- low quartz (SiO2), Li(i)–B(Si) complex, charge 0, atom: Li with 4 O at 1.87 to 2.05 Å and 1 B at 2.42 Å, part of the defect: HSE06 ΔSCF on r2SCAN geometries (remark: such values missed their lab check, which had only other elements) core-level Li 1s binding-energy shift (relative to interstitial Li at charge +1) -1.53 eV
- free-standing (100) slab of antipolar orthorhombic (Pbca) Hf0.5Zr0.5O2 with 6 cation layers, indexed on a 10.0 × 5.2 × 5.1 Å cell, Hf and Zr in alternate planes, 1×2 cell, bare: r2SCAN on r2SCAN+rVV10 geometries (remark: not checked against measurements) surface energy (mean of both faces) 1.99 J/m2, energy relative to the bulk monoclinic (P21/c) phase 588.7 meV per cation, energy of the crystal that it was cut from relative to the bulk monoclinic (P21/c) phase 40.9 meV per cation, magnitude of the difference between its faces' vacuum levels 0.00 eV
- Si (Fd-3m), interstitial C at the 90° Shockley partial, Burgers vector 1/6⟨112⟩, line along ⟨110⟩, glide plane (111), core structure: glide set, with the single-period reconstruction, one defect per 15.4 Å of line: r²SCAN distance from C to its nearest atom (at the core, charge 0) 1.82 Å, Löwdin charge of C (at the core, charge 0) -0.78 e, Hirshfeld moment of C (at the core, charge 0) 0.39 μB, distance of its best site from the core's centre (charge 0) 0.6 Å, excess Voronoi volume of its best site in the clean core (charge 0) -0.3 %
- wurtzite-structure AlN with 6.25% cation-site occupancy by zirconium and 2.08% charge-compensating metal-site vacancies, (0001) film at +1% biaxial strain, one quasi-random Al44Zr3N48 cell: r2SCAN+rVV10 (remark: this method missed its lab check) electromechanical coupling kt² 14.1 %
- perovskite-type SrTiO3/BaZrO3 superlattice with (001) interfaces, 3 and 1 cation planes in turn, stress-free, space group Pc, pseudocubic axes a ≤ b: GGA-PBEsol (remark: not checked against measurements; omits the quantum motion that keeps real SrTiO3 non-polar) mean polar displacement of Ti along a 0.116 Å, mean polar displacement of Ti along b 0.116 Å, mean polar displacement of Ti along c 0.044 Å
- amorphous In-Ga-Zn oxide (In:Ga:Zn = 2:1:2), O atom (bonded to 2 In and 1 Zn; 3.50 Å from the defect) at an O vacancy (charge 0; the missing O was bonded to 1 In and 3 Zn; nearest metals Zn at 1.5 Å, Zn at 1.6 Å, In at 2.0 Å, Zn at 3.1 Å and Ga at 3.6 Å): r²SCAN (remark: not checked against measurements; a learned potential made the glass; with the core hole its sign may differ) initial-state O 1s binding-energy shift (relative to its element's mean in the defect-free film) -0.89 eV, initial-state O 1s binding-energy shift (relative to the same atom without the defect) -0.39 eV
- an isolated pair of neutral He and B atoms, lowest electronic state found, relative to the separate atoms: scalar-relativistic r2SCAN (remark: not checked against measurements) interaction energy (2 Å apart) 0.265 eV, interaction energy (2.2 Å apart) 0.146 eV, interaction energy (2.4 Å apart) 0.079 eV, interaction energy (2.6 Å apart) 0.043 eV
- surface step Ti(NH)Cl2* + H* → Ti(NH)Cl* + HCl* on the N/Ti-terminated (100) face of TiN: RPBE//rev-vdW-DF2 (remark: the path may rise further; a much lower path may exist; only an estimate, as no saddle converged; a reactant or product has no intact minimum) activation barrier from the separately adsorbed reactants 2.70 eV